Computed values

Ru₂CaSiGe (I4mm) | DFT (r2SCAN) | average DOS within approximately ±0.2 eV of the Fermi level: 0.350 states/eV per atom | direction-averaged ω_p: 2.977 eV | ħω_p,ab: 3.329 eV | ω_p ∥ c: 2.102 eV | direction-averaged ρλ: 24.55 10⁻¹⁶ Ω m² | ab-plane ρ × λ: 20.26 10⁻¹⁶ Ω m²
AuAgLaMg (R3m) | vdW-DF-cx | average DOS within approximately ±0.2 eV of the Fermi level: 0.683 states/eV per atom | average band velocity magnitude at E_F: 5.129 10⁵ m/s